monoclinic AgAlGe2O6 in C2/c, no. 15 by DFT (r2SCAN) → average self-force constant of Ag 74 N/m, average self-force constant of Al 443 N/m, average self-force constant of Ge 594 N/m, average self-force constant of O 297 N/m